Relaxed structures from a DFT study of these cases:
- a 2-atom Ti cluster on bare C54-TiSi2(001)
- a single Ti adatom on bare C54-TiSi2(001)
- a 3-atom Ti cluster on bare C54-TiSi2(001)

They can include metastable forms and reference structures, such as a clean host or a free molecule. Learned potentials proposed many of the starting structures, and made any amorphous part.

A slab (Si64Ti33), relaxed in r2SCAN+rVV10 with the first 48 atoms held:
97
Lattice="12.5473 0 0 -1.763 12.492 0 0 0 25" pbc="T T F"
Si 4.962 0.254 2
Ti 2.242 0.781 2
Si 12.07 1.307 2
Si 9.447 1.816 2
Ti 6.727 2.342 2
Si 4.008 2.869 2
Si 1.384 3.377 2
Ti 11.212 3.904 2
Si 8.493 4.43 2
Si 5.869 4.938 2
Ti 3.15 5.465 2
Si 0.43 5.992 2
Si 10.354 6.5 2
Ti 7.634 7.027 2
Si 4.915 7.553 2
Si 2.292 8.062 2
Ti -0.428 8.588 2
Si 9.4 9.115 2
Si 6.776 9.623 2
Ti 4.057 10.15 2
Si 1.338 10.676 2
Si -1.286 11.184 2
Ti 8.542 11.711 2
Si 5.822 12.238 2
Ti 0 0 4.127
Si 9.828 0.527 4.127
Si 7.204 1.035 4.127
Ti 4.485 1.562 4.127
Si 1.765 2.088 4.127
Si 11.689 2.596 4.127
Ti 8.97 3.123 4.127
Si 6.25 3.65 4.127
Si 3.627 4.158 4.127
Ti 0.907 4.684 4.127
Si 10.735 5.211 4.127
Si 8.111 5.719 4.127
Ti 5.392 6.246 4.127
Si 2.673 6.773 4.127
Si 0.049 7.281 4.127
Ti 9.877 7.807 4.127
Si 7.158 8.334 4.127
Si 4.534 8.842 4.127
Ti 1.814 9.369 4.127
Si -0.905 9.896 4.127
Si 9.019 10.404 4.127
Ti 6.299 10.93 4.127
Si 3.58 11.457 4.127
Si 0.956 11.965 4.127
Si 0.821 1.139 6.23
Si 5.43 2.717 6.192
Ti 2.736 3.122 6.242
Si 0.043 3.598 6.173
Si 3.447 0.548 6.308
Ti 10.659 1.583 6.296
Si 7.988 2.033 6.304
Si 10.015 4.164 6.289
Ti 7.329 4.634 6.282
Si 4.574 5.073 6.315
Si 1.865 5.66 6.289
Si 8.996 6.811 6.295
Si 6.347 7.225 6.261
Ti 3.616 7.752 6.338
Si 0.871 8.37 6.29
Si 10.821 8.845 6.282
Ti 8.1 9.358 6.251
Si 5.369 9.899 6.259
Si 2.695 10.435 6.267
Si 9.83 11.51 6.295
Si 7.22 11.92 6.251
Ti 6.218 0.064 6.414
Ti -0.846 6.215 6.37
Ti -0.012 10.988 6.368
Si 12.095 0.466 8.308
Si 4.491 1.671 8.268
Si 9.079 3.054 8.339
Ti 11.537 3.207 8.348
Si 1.333 4.302 8.309
Si 6.688 6.016 8.348
Ti 5.721 8.463 8.33
Si 3.108 9.259 8.331
Ti 8.702 0.575 8.387
Ti 2.008 1.585 8.397
Ti 6.626 2.989 8.399
Ti 9.473 5.557 8.416
Si 4.186 6.07 8.432
Ti 1.494 7.029 8.37
Si 11.197 7.715 8.443
Si 8.403 8.058 8.449
Ti 10.208 10.168 8.393
Si 5.071 10.978 8.413
Ti 2.231 11.674 8.447
Si 0.489 9.508 8.459
Si 7.541 10.332 8.622
Si 3.577 3.735 9.019
Si -0.573 5.628 9.163
Si -0.295 11.618 9.177
Si 6.276 0.55 9.33

A slab (Si64Ti33), relaxed in RPBE with the first 48 atoms held:
97
Lattice="12.5473 0 0 -1.763 12.492 0 0 0 25" pbc="T T F"
Si 4.962 0.254 2
Ti 2.242 0.781 2
Si 12.07 1.307 2
Si 9.447 1.816 2
Ti 6.727 2.342 2
Si 4.008 2.869 2
Si 1.384 3.377 2
Ti 11.212 3.904 2
Si 8.493 4.43 2
Si 5.869 4.938 2
Ti 3.15 5.465 2
Si 0.43 5.992 2
Si 10.354 6.5 2
Ti 7.634 7.027 2
Si 4.915 7.553 2
Si 2.292 8.062 2
Ti -0.428 8.588 2
Si 9.4 9.115 2
Si 6.776 9.623 2
Ti 4.057 10.15 2
Si 1.338 10.676 2
Si -1.286 11.184 2
Ti 8.542 11.711 2
Si 5.822 12.238 2
Ti 0 0 4.127
Si 9.828 0.527 4.127
Si 7.204 1.035 4.127
Ti 4.485 1.562 4.127
Si 1.765 2.088 4.127
Si 11.689 2.596 4.127
Ti 8.97 3.123 4.127
Si 6.25 3.65 4.127
Si 3.627 4.158 4.127
Ti 0.907 4.684 4.127
Si 10.735 5.211 4.127
Si 8.111 5.719 4.127
Ti 5.392 6.246 4.127
Si 2.673 6.773 4.127
Si 0.049 7.281 4.127
Ti 9.877 7.807 4.127
Si 7.158 8.334 4.127
Si 4.534 8.842 4.127
Ti 1.814 9.369 4.127
Si -0.905 9.896 4.127
Si 9.019 10.404 4.127
Ti 6.299 10.93 4.127
Si 3.58 11.457 4.127
Si 0.956 11.965 4.127
Si 5.429 2.715 6.222
Si 0.033 3.61 6.202
Si 3.454 0.54 6.349
Si 0.825 1.132 6.269
Ti 10.66 1.584 6.321
Ti 2.735 3.126 6.277
Si 10.004 4.17 6.334
Ti 7.317 4.644 6.305
Si 1.873 5.666 6.329
Si 8.991 6.813 6.335
Si 6.348 7.226 6.3
Si 0.871 8.37 6.329
Si 10.82 8.846 6.321
Ti 8.096 9.36 6.288
Si 5.362 9.902 6.298
Si 2.701 10.427 6.313
Si 9.825 11.507 6.325
Si 7.215 11.918 6.282
Si 7.99 2.041 6.352
Si 4.559 5.088 6.366
Ti -0.845 6.213 6.411
Ti 3.617 7.755 6.352
Ti -0.017 10.994 6.408
Ti 6.219 0.066 6.455
Si 4.505 1.653 8.335
Si 12.067 0.458 8.385
Si 9.083 3.054 8.435
Ti 11.554 3.191 8.411
Si 1.361 4.309 8.377
Si 6.666 5.995 8.418
Ti 5.723 8.458 8.41
Si 3.114 9.226 8.402
Ti 8.749 0.569 8.456
Ti 2.003 1.585 8.466
Ti 6.614 3.033 8.467
Ti 9.459 5.555 8.496
Si 4.134 6.124 8.5
Ti 1.497 7.036 8.46
Si 11.175 7.71 8.515
Si 8.414 8.059 8.515
Si 0.474 9.515 8.522
Ti 10.191 10.179 8.464
Si 5.071 10.989 8.478
Ti 2.234 11.662 8.535
Si 7.537 10.342 8.689
Si 3.627 3.736 9.114
Si -0.572 5.62 9.274
Si -0.303 11.623 9.295
Si 6.308 0.571 9.452

A slab (Si64Ti33), relaxed in PBEsol with the first 48 atoms held:
97
Lattice="12.5473 0 0 -1.763 12.492 0 0 0 25" pbc="T T F"
Si 4.962 0.254 2
Ti 2.242 0.781 2
Si 12.07 1.307 2
Si 9.447 1.816 2
Ti 6.727 2.342 2
Si 4.008 2.869 2
Si 1.384 3.377 2
Ti 11.212 3.904 2
Si 8.493 4.43 2
Si 5.869 4.938 2
Ti 3.15 5.465 2
Si 0.43 5.992 2
Si 10.354 6.5 2
Ti 7.634 7.027 2
Si 4.915 7.553 2
Si 2.292 8.062 2
Ti -0.428 8.588 2
Si 9.4 9.115 2
Si 6.776 9.623 2
Ti 4.057 10.15 2
Si 1.338 10.676 2
Si -1.286 11.184 2
Ti 8.542 11.711 2
Si 5.822 12.238 2
Ti 0 0 4.127
Si 9.828 0.527 4.127
Si 7.204 1.035 4.127
Ti 4.485 1.562 4.127
Si 1.765 2.088 4.127
Si 11.689 2.596 4.127
Ti 8.97 3.123 4.127
Si 6.25 3.65 4.127
Si 3.627 4.158 4.127
Ti 0.907 4.684 4.127
Si 10.735 5.211 4.127
Si 8.111 5.719 4.127
Ti 5.392 6.246 4.127
Si 2.673 6.773 4.127
Si 0.049 7.281 4.127
Ti 9.877 7.807 4.127
Si 7.158 8.334 4.127
Si 4.534 8.842 4.127
Ti 1.814 9.369 4.127
Si -0.905 9.896 4.127
Si 9.019 10.404 4.127
Ti 6.299 10.93 4.127
Si 3.58 11.457 4.127
Si 0.956 11.965 4.127
Si 0.82 1.109 6.215
Si 5.42 2.694 6.175
Ti 2.728 3.128 6.221
Si 0.047 3.605 6.185
Ti 8.108 9.358 6.229
Si 5.374 9.893 6.247
Si 3.453 0.539 6.305
Ti 10.652 1.587 6.298
Si 7.976 2.046 6.299
Si 10.003 4.168 6.287
Ti 7.298 4.646 6.289
Si 1.853 5.678 6.295
Si 8.992 6.801 6.284
Si 6.335 7.25 6.25
Ti 3.616 7.774 6.261
Si 0.882 8.354 6.277
Si 10.817 8.848 6.268
Si 2.716 10.405 6.288
Ti 0.002 10.976 6.348
Si 9.843 11.51 6.288
Si 7.219 11.915 6.269
Ti 6.215 0.065 6.414
Ti -0.858 6.21 6.363
Si 4.54 5.123 6.458
Si 12.033 0.479 8.31
Ti 1.986 1.593 8.346
Si 4.463 1.643 8.294
Si 9.048 3.084 8.328
Ti 11.518 3.201 8.344
Si 1.354 4.285 8.327
Si 6.65 6.026 8.336
Ti 8.678 0.625 8.384
Ti 6.578 3.006 8.374
Ti 9.452 5.557 8.405
Ti 1.43 7.039 8.389
Si 11.157 7.71 8.43
Si 8.47 8.068 8.395
Ti 5.822 8.512 8.352
Si 3.178 9.125 8.362
Si 0.474 9.506 8.433
Ti 10.227 10.175 8.377
Si 5.08 10.99 8.4
Ti 2.238 11.639 8.445
Si 4.062 6.547 8.486
Si 7.584 10.494 8.47
Si 3.752 3.904 8.667
Si -0.6 5.614 9.129
Si -0.302 11.638 9.098
Si 6.282 0.564 9.314

A slab (Si64Ti34, net moment 1.4 μB), relaxed in r2SCAN+rVV10 with the first 48 atoms held:
98
Lattice="12.5473 0 0 -1.763 12.492 0 0 0 25" pbc="T T F"
Si 4.962 0.254 2
Ti 2.242 0.781 2
Si 12.07 1.307 2
Si 9.447 1.816 2
Ti 6.727 2.342 2
Si 4.008 2.869 2
Si 1.384 3.377 2
Ti 11.212 3.904 2
Si 8.493 4.43 2
Si 5.869 4.938 2
Ti 3.15 5.465 2
Si 0.43 5.992 2
Si 10.354 6.5 2
Ti 7.634 7.027 2
Si 4.915 7.553 2
Si 2.292 8.062 2
Ti -0.428 8.588 2
Si 9.4 9.115 2
Si 6.776 9.623 2
Ti 4.057 10.15 2
Si 1.338 10.676 2
Si -1.286 11.184 2
Ti 8.542 11.711 2
Si 5.822 12.238 2
Ti 0 0 4.127
Si 9.828 0.527 4.127
Si 7.204 1.035 4.127
Ti 4.485 1.562 4.127
Si 1.765 2.088 4.127
Si 11.689 2.596 4.127
Ti 8.97 3.123 4.127
Si 6.25 3.65 4.127
Si 3.627 4.158 4.127
Ti 0.907 4.684 4.127
Si 10.735 5.211 4.127
Si 8.111 5.719 4.127
Ti 5.392 6.246 4.127
Si 2.673 6.773 4.127
Si 0.049 7.281 4.127
Ti 9.877 7.807 4.127
Si 7.158 8.334 4.127
Si 4.534 8.842 4.127
Ti 1.814 9.369 4.127
Si -0.905 9.896 4.127
Si 9.019 10.404 4.127
Ti 6.299 10.93 4.127
Si 3.58 11.457 4.127
Si 0.956 11.965 4.127
Si 5.36 9.895 6.054
Si 1.634 5.828 6.204
Si 10.835 8.861 6.238
Ti 8.115 9.365 6.224
Ti 0.046 10.934 6.231
Si 9.9 11.409 6.218
Si 3.592 0.513 6.257
Si 0.977 0.966 6.289
Ti 10.755 1.523 6.285
Si 8.015 2.126 6.293
Si 5.398 2.593 6.269
Si 0.007 3.61 6.274
Si 9.871 4.144 6.28
Si 4.538 5.28 6.331
Si 8.877 6.821 6.336
Ti 3.536 7.804 6.271
Si 0.82 8.406 6.287
Ti 2.686 3.15 6.38
Ti 7.128 4.756 6.395
Ti 11.606 6.245 6.386
Si 6.197 7.468 6.405
Si 2.832 10.335 6.361
Si 7.205 11.831 6.366
Ti 4.559 12.455 6.362
Si 2.9 5.404 8.126
Si 11.16 0 8.276
Si 10.305 7.715 8.301
Ti 8.524 0.731 8.391
Si 5.819 1.47 8.441
Si 3.224 1.576 8.409
Ti 0.33 2.154 8.392
Si 10.165 2.889 8.356
Si -0.493 4.546 8.423
Ti 1.11 7.133 8.385
Ti 5.262 9.825 8.412
Ti 10.435 10.189 8.373
Ti 2.419 11.678 8.396
Si -0.271 12.138 8.447
Si 7.619 3.279 8.488
Ti 4.855 3.83 8.457
Ti 9.399 5.363 8.474
Ti 7.68 7.767 8.464
Si 0.556 9.815 8.512
Si 7.786 10.569 8.51
Ti 4.874 6.913 8.598
Si 2.893 8.955 8.585
Si 6.872 5.401 9.186
Si 2.295 3.456 9.305
Si 4.755 12.049 9.383
Si 11.559 6.339 9.717

A slab (Si64Ti34), relaxed in RPBE with the first 48 atoms held:
98
Lattice="12.5473 0 0 -1.763 12.492 0 0 0 25" pbc="T T F"
Si 4.962 0.254 2
Ti 2.242 0.781 2
Si 12.07 1.307 2
Si 9.447 1.816 2
Ti 6.727 2.342 2
Si 4.008 2.869 2
Si 1.384 3.377 2
Ti 11.212 3.904 2
Si 8.493 4.43 2
Si 5.869 4.938 2
Ti 3.15 5.465 2
Si 0.43 5.992 2
Si 10.354 6.5 2
Ti 7.634 7.027 2
Si 4.915 7.553 2
Si 2.292 8.062 2
Ti -0.428 8.588 2
Si 9.4 9.115 2
Si 6.776 9.623 2
Ti 4.057 10.15 2
Si 1.338 10.676 2
Si -1.286 11.184 2
Ti 8.542 11.711 2
Si 5.822 12.238 2
Ti 0 0 4.127
Si 9.828 0.527 4.127
Si 7.204 1.035 4.127
Ti 4.485 1.562 4.127
Si 1.765 2.088 4.127
Si 11.689 2.596 4.127
Ti 8.97 3.123 4.127
Si 6.25 3.65 4.127
Si 3.627 4.158 4.127
Ti 0.907 4.684 4.127
Si 10.735 5.211 4.127
Si 8.111 5.719 4.127
Ti 5.392 6.246 4.127
Si 2.673 6.773 4.127
Si 0.049 7.281 4.127
Ti 9.877 7.807 4.127
Si 7.158 8.334 4.127
Si 4.534 8.842 4.127
Ti 1.814 9.369 4.127
Si -0.905 9.896 4.127
Si 9.019 10.404 4.127
Ti 6.299 10.93 4.127
Si 3.58 11.457 4.127
Si 0.956 11.965 4.127
Si 5.366 9.887 6.08
Si 1.645 5.807 6.242
Si 3.592 0.515 6.298
Si 0.972 0.972 6.323
Ti 10.757 1.525 6.293
Si 8.018 2.124 6.335
Si 5.397 2.593 6.31
Si -0.005 3.606 6.315
Si 9.881 4.137 6.327
Ti 3.539 7.801 6.304
Si 0.825 8.398 6.313
Si 10.827 8.863 6.28
Ti 8.103 9.373 6.254
Ti 0.048 10.933 6.266
Si 9.877 11.429 6.269
Ti 2.683 3.156 6.422
Ti 7.134 4.757 6.441
Si 4.54 5.293 6.38
Ti 11.609 6.24 6.409
Si 8.885 6.824 6.387
Si 2.827 10.338 6.399
Si 7.209 11.848 6.392
Ti 4.558 12.449 6.4
Si 6.196 7.454 6.468
Si 2.879 5.394 8.21
Si 11.154 0.062 8.358
Si 10.214 2.857 8.424
Si 10.372 7.706 8.393
Ti 8.513 0.722 8.481
Si 5.816 1.45 8.513
Si 3.215 1.587 8.473
Ti 0.345 2.141 8.478
Ti 4.861 3.838 8.533
Si -0.401 4.578 8.504
Ti 1.064 7.126 8.456
Ti 7.705 7.797 8.54
Ti 5.272 9.838 8.465
Ti 10.427 10.201 8.45
Ti 2.42 11.668 8.477
Si -0.268 12.13 8.518
Si 7.623 3.279 8.556
Ti 9.417 5.351 8.559
Si 0.546 9.79 8.562
Si 7.794 10.588 8.582
Ti 4.86 6.921 8.694
Si 2.898 8.933 8.663
Si 6.879 5.427 9.29
Si 2.298 3.458 9.459
Si 4.745 12.043 9.548
Si 11.555 6.305 9.903

A slab (Si64Ti34), relaxed in PBEsol with the first 48 atoms held:
98
Lattice="12.5473 0 0 -1.763 12.492 0 0 0 25" pbc="T T F"
Si 4.962 0.254 2
Ti 2.242 0.781 2
Si 12.07 1.307 2
Si 9.447 1.816 2
Ti 6.727 2.342 2
Si 4.008 2.869 2
Si 1.384 3.377 2
Ti 11.212 3.904 2
Si 8.493 4.43 2
Si 5.869 4.938 2
Ti 3.15 5.465 2
Si 0.43 5.992 2
Si 10.354 6.5 2
Ti 7.634 7.027 2
Si 4.915 7.553 2
Si 2.292 8.062 2
Ti -0.428 8.588 2
Si 9.4 9.115 2
Si 6.776 9.623 2
Ti 4.057 10.15 2
Si 1.338 10.676 2
Si -1.286 11.184 2
Ti 8.542 11.711 2
Si 5.822 12.238 2
Ti 0 0 4.127
Si 9.828 0.527 4.127
Si 7.204 1.035 4.127
Ti 4.485 1.562 4.127
Si 1.765 2.088 4.127
Si 11.689 2.596 4.127
Ti 8.97 3.123 4.127
Si 6.25 3.65 4.127
Si 3.627 4.158 4.127
Ti 0.907 4.684 4.127
Si 10.735 5.211 4.127
Si 8.111 5.719 4.127
Ti 5.392 6.246 4.127
Si 2.673 6.773 4.127
Si 0.049 7.281 4.127
Ti 9.877 7.807 4.127
Si 7.158 8.334 4.127
Si 4.534 8.842 4.127
Ti 1.814 9.369 4.127
Si -0.905 9.896 4.127
Si 9.019 10.404 4.127
Ti 6.299 10.93 4.127
Si 3.58 11.457 4.127
Si 0.956 11.965 4.127
Si 5.369 9.904 6.05
Si 1.624 5.813 6.206
Si 10.829 8.868 6.235
Ti 8.112 9.366 6.223
Ti 0.046 10.931 6.225
Si 9.9 11.422 6.222
Si 3.605 0.503 6.253
Si 0.969 0.971 6.279
Ti 10.759 1.525 6.265
Si 8.03 2.115 6.284
Si 5.391 2.593 6.265
Si 0.01 3.598 6.262
Si 9.87 4.148 6.278
Si 4.551 5.281 6.325
Si 8.875 6.82 6.333
Ti 3.54 7.797 6.269
Si 0.83 8.402 6.278
Si 2.822 10.335 6.347
Si 7.206 11.855 6.337
Ti 2.688 3.149 6.374
Ti 7.134 4.751 6.383
Ti 11.605 6.248 6.387
Si 6.199 7.452 6.403
Ti 4.559 12.446 6.362
Si 2.917 5.426 8.123
Si 11.158 0.043 8.28
Si 10.204 2.874 8.348
Si 10.3 7.726 8.295
Ti 8.526 0.732 8.382
Si 5.816 1.464 8.438
Si 3.216 1.575 8.401
Ti 0.329 2.15 8.383
Ti 4.854 3.833 8.439
Si -0.419 4.566 8.412
Ti 1.095 7.117 8.376
Ti 7.679 7.779 8.449
Ti 5.27 9.769 8.393
Ti 10.419 10.204 8.366
Ti 2.399 11.662 8.387
Si -0.286 12.133 8.429
Si 7.629 3.278 8.467
Ti 9.411 5.357 8.463
Si 0.527 9.764 8.468
Si 7.775 10.59 8.474
Ti 4.878 6.918 8.589
Si 2.89 8.941 8.564
Si 6.874 5.422 9.135
Si 2.267 3.476 9.257
Si 4.758 12.003 9.302
Si 11.553 6.343 9.71

A slab (Si64Ti35, net moment 0.9 μB), relaxed in r2SCAN+rVV10 with the first 48 atoms held:
99
Lattice="12.5473 0 0 -1.763 12.492 0 0 0 25" pbc="T T F"
Si 4.962 0.254 2
Ti 2.242 0.781 2
Si 12.07 1.307 2
Si 9.447 1.816 2
Ti 6.727 2.342 2
Si 4.008 2.869 2
Si 1.384 3.377 2
Ti 11.212 3.904 2
Si 8.493 4.43 2
Si 5.869 4.938 2
Ti 3.15 5.465 2
Si 0.43 5.992 2
Si 10.354 6.5 2
Ti 7.634 7.027 2
Si 4.915 7.553 2
Si 2.292 8.062 2
Ti -0.428 8.588 2
Si 9.4 9.115 2
Si 6.776 9.623 2
Ti 4.057 10.15 2
Si 1.338 10.676 2
Si -1.286 11.184 2
Ti 8.542 11.711 2
Si 5.822 12.238 2
Ti 0 0 4.127
Si 9.828 0.527 4.127
Si 7.204 1.035 4.127
Ti 4.485 1.562 4.127
Si 1.765 2.088 4.127
Si 11.689 2.596 4.127
Ti 8.97 3.123 4.127
Si 6.25 3.65 4.127
Si 3.627 4.158 4.127
Ti 0.907 4.684 4.127
Si 10.735 5.211 4.127
Si 8.111 5.719 4.127
Ti 5.392 6.246 4.127
Si 2.673 6.773 4.127
Si 0.049 7.281 4.127
Ti 9.877 7.807 4.127
Si 7.158 8.334 4.127
Si 4.534 8.842 4.127
Ti 1.814 9.369 4.127
Si -0.905 9.896 4.127
Si 9.019 10.404 4.127
Ti 6.299 10.93 4.127
Si 3.58 11.457 4.127
Si 0.956 11.965 4.127
Si 8.047 2.083 6.248
Si 1.838 5.686 6.248
Si 0.891 8.266 6.212
Ti 8.092 9.384 6.234
Si 2.689 10.385 6.204
Ti 0.037 10.928 6.238
Ti 6.323 0.007 6.283
Si 3.641 0.43 6.337
Si 0.847 1.053 6.274
Ti 10.72 1.607 6.31
Ti 2.716 3.068 6.341
Si -0.023 3.673 6.298
Si 9.844 4.22 6.252
Si 4.443 5.264 6.295
Ti 11.607 6.271 6.259
Si 8.887 6.863 6.29
Si 6.273 7.365 6.268
Ti 3.574 7.827 6.299
Si 5.332 9.947 6.26
Si 9.93 11.354 6.253
Si 7.284 11.911 6.282
Si 5.423 2.513 6.374
Ti 7.136 4.731 6.358
Si 10.891 8.869 6.446
Si 11.624 0.191 8.229
Ti 2.064 0.302 8.296
Ti 8.806 0.832 8.332
Si 7.667 3.14 8.395
Si 10.177 3.156 8.367
Ti 5.089 4.002 8.398
Si 2.195 4.555 8.414
Si -0.577 4.942 8.393
Ti 9.303 5.564 8.374
Si 6.607 6.319 8.399
Ti 1.293 6.843 8.437
Ti 5.668 8.744 8.371
Ti 0.549 9.34 8.423
Si 7.703 10.604 8.442
Ti 0.375 2.443 8.508
Si 4.05 6.495 8.461
Si 8.561 8.19 8.455
Ti 2.741 11.328 8.478
Si 5.844 1.171 8.63
Si 11.183 7.511 8.606
Ti 10.397 10.276 8.646
Si 5.364 11.438 8.556
Si 3.084 2.51 8.888
Si 3.036 8.639 8.927
Si 0.275 0.232 10.241
Si 0.27 11.103 10.248
Ti 3.768 0.606 10.337

A slab (Si64Ti35, net moment 1.1 μB), relaxed in r2SCAN+rVV10 with the first 48 atoms held:
99
Lattice="12.5473 0 0 -1.763 12.492 0 0 0 25" pbc="T T F"
Si 4.962 0.254 2
Ti 2.242 0.781 2
Si 12.07 1.307 2
Si 9.447 1.816 2
Ti 6.727 2.342 2
Si 4.008 2.869 2
Si 1.384 3.377 2
Ti 11.212 3.904 2
Si 8.493 4.43 2
Si 5.869 4.938 2
Ti 3.15 5.465 2
Si 0.43 5.992 2
Si 10.354 6.5 2
Ti 7.634 7.027 2
Si 4.915 7.553 2
Si 2.292 8.062 2
Ti -0.428 8.588 2
Si 9.4 9.115 2
Si 6.776 9.623 2
Ti 4.057 10.15 2
Si 1.338 10.676 2
Si -1.286 11.184 2
Ti 8.542 11.711 2
Si 5.822 12.238 2
Ti 0 0 4.127
Si 9.828 0.527 4.127
Si 7.204 1.035 4.127
Ti 4.485 1.562 4.127
Si 1.765 2.088 4.127
Si 11.689 2.596 4.127
Ti 8.97 3.123 4.127
Si 6.25 3.65 4.127
Si 3.627 4.158 4.127
Ti 0.907 4.684 4.127
Si 10.735 5.211 4.127
Si 8.111 5.719 4.127
Ti 5.392 6.246 4.127
Si 2.673 6.773 4.127
Si 0.049 7.281 4.127
Ti 9.877 7.807 4.127
Si 7.158 8.334 4.127
Si 4.534 8.842 4.127
Ti 1.814 9.369 4.127
Si -0.905 9.896 4.127
Si 9.019 10.404 4.127
Ti 6.299 10.93 4.127
Si 3.58 11.457 4.127
Si 0.956 11.965 4.127
Si 0.806 1.09 6.222
Si 0.049 3.568 6.17
Si 1.875 5.676 6.232
Si 6.34 7.262 6.245
Si 0.847 8.395 6.246
Ti 8.11 9.355 6.248
Si 7.223 11.913 6.238
Si 3.515 0.541 6.323
Ti 10.654 1.592 6.257
Si 7.939 2.005 6.322
Si 5.519 2.643 6.314
Ti 2.781 3.107 6.254
Si 9.959 4.173 6.297
Ti 7.253 4.657 6.34
Si 4.461 5.247 6.303
Si 8.966 6.803 6.297
Ti 3.58 7.81 6.262
Si 10.813 8.858 6.297
Si 5.369 9.892 6.258
Si 2.73 10.391 6.31
Si 9.84 11.521 6.299
Ti 6.258 0.002 6.374
Ti -0.845 6.188 6.393
Ti 0.007 10.988 6.362
Si 1.349 4.287 8.183
Ti 2.015 1.393 8.342
Si 8.803 3.143 8.261
Ti 11.427 3.216 8.34
Si 6.762 6.138 8.33
Ti 1.371 7.049 8.281
Ti 8.908 0.601 8.373
Si 11.967 0.55 8.397
Si 4.575 1.662 8.398
Ti 5.034 4.132 8.429
Si 8.476 8.071 8.438
Ti 5.799 8.502 8.368
Si 3.174 9.075 8.421
Ti 10.203 10.212 8.389
Si 5.013 10.918 8.43
Ti 9.547 5.587 8.453
Si 3.937 6.535 8.523
Si 11.196 7.681 8.464
Si 0.479 9.507 8.45
Ti 2.288 11.666 8.464
Si 7.547 10.372 8.594
Si 6.466 0.551 9.226
Si -0.291 11.575 9.199
Si -0.465 5.521 9.436
Si 3.077 3.234 9.77
Ti 2.151 5.525 10.237
Ti 0.652 3.135 10.332

A slab (Si64Ti35, net moment 0.4 μB), relaxed in RPBE with the first 48 atoms held:
99
Lattice="12.5473 0 0 -1.763 12.492 0 0 0 25" pbc="T T F"
Si 4.962 0.254 2
Ti 2.242 0.781 2
Si 12.07 1.307 2
Si 9.447 1.816 2
Ti 6.727 2.342 2
Si 4.008 2.869 2
Si 1.384 3.377 2
Ti 11.212 3.904 2
Si 8.493 4.43 2
Si 5.869 4.938 2
Ti 3.15 5.465 2
Si 0.43 5.992 2
Si 10.354 6.5 2
Ti 7.634 7.027 2
Si 4.915 7.553 2
Si 2.292 8.062 2
Ti -0.428 8.588 2
Si 9.4 9.115 2
Si 6.776 9.623 2
Ti 4.057 10.15 2
Si 1.338 10.676 2
Si -1.286 11.184 2
Ti 8.542 11.711 2
Si 5.822 12.238 2
Ti 0 0 4.127
Si 9.828 0.527 4.127
Si 7.204 1.035 4.127
Ti 4.485 1.562 4.127
Si 1.765 2.088 4.127
Si 11.689 2.596 4.127
Ti 8.97 3.123 4.127
Si 6.25 3.65 4.127
Si 3.627 4.158 4.127
Ti 0.907 4.684 4.127
Si 10.735 5.211 4.127
Si 8.111 5.719 4.127
Ti 5.392 6.246 4.127
Si 2.673 6.773 4.127
Si 0.049 7.281 4.127
Ti 9.877 7.807 4.127
Si 7.158 8.334 4.127
Si 4.534 8.842 4.127
Ti 1.814 9.369 4.127
Si -0.905 9.896 4.127
Si 9.019 10.404 4.127
Ti 6.299 10.93 4.127
Si 3.58 11.457 4.127
Si 0.956 11.965 4.127
Ti 2.78 3.107 6.248
Si 0.074 3.632 6.169
Si 7.142 11.996 6.18
Si 0.885 1.175 6.348
Ti 10.711 1.588 6.252
Si 7.971 1.983 6.312
Si 9.957 4.15 6.328
Si 1.851 5.664 6.267
Si 8.97 6.792 6.331
Si 6.335 7.248 6.32
Ti 3.589 7.794 6.317
Si 0.851 8.38 6.264
Si 5.328 9.882 6.314
Si 2.744 10.391 6.319
Ti 6.252 0.01 6.375
Si 3.545 0.533 6.362
Si 5.488 2.624 6.357
Ti 7.268 4.606 6.415
Si 4.472 5.239 6.352
Ti -0.862 6.196 6.416
Si 10.774 8.855 6.359
Ti 8.06 9.425 6.394
Ti -0.022 11.005 6.435
Si 9.789 11.553 6.392
Si 8.971 2.803 8.345
Ti 11.595 3.101 8.329
Ti 1.36 7.01 8.315
Ti 9.842 0.056 8.372
Si 5.041 1.422 8.44
Si 1.651 4.183 8.354
Si 6.585 6.044 8.427
Si 5.66 11.121 8.393
Ti 2.327 1.47 8.541
Ti 4.673 3.949 8.518
Ti 9.486 5.448 8.49
Si 11.171 7.628 8.547
Si 8.515 7.946 8.512
Ti 5.79 8.525 8.475
Si 3.139 9.064 8.487
Si 0.49 9.469 8.486
Ti 10.272 10.225 8.515
Ti 2.31 11.564 8.513
Si 12.348 0.555 8.683
Si 3.937 6.529 8.671
Si 7.258 0.917 9.125
Si 7.762 10.084 9.238
Si -0.132 11.57 9.38
Si -0.46 5.445 9.478
Si 2.993 3.253 10.348
Ti 2.105 5.586 10.41
Ti 0.542 3.097 10.466
